{"compound": "MoOCl3* dissociation to MoOCl2* + Cl* at the (111) surface of molybdenum", "method": "r²SCAN+rVV10//rev-vdW-DF2", "remark": "the same calculation in rev-vdW-DF2 missed its lab check; it probably has a faster way to split; no saddle, as the path falls straight to the products; a reactant or product has no intact minimum; further bonds break past the saddle", "E_max(proposed path) − E(gas-phase reactant) [eV]": -6.74}
{"compound": "reaction Cu(dmap)2* → Cu(dmap)* + dmap* on Al-terminated θ-CuAl2(001) precovered with 1.6 dmap per nm²", "system": "1.83 nm² cell, dmap: 1-dimethylamino-2-propoxide", "method": "r²SCAN+rVV10//rev-vdW-DF2", "remark": "the same calculation in rev-vdW-DF2 missed its lab check on clean surfaces' barriers; the surface itself rearranges; the layer rearranges into a higher form than its reference, and a lower one may exist; the barrier may be far too high, as the top wasn't joined to the reactant; no saddle, as the path falls straight to the products", "E_max(proposed path) − E(gas-phase reactant) [eV]": -2.36}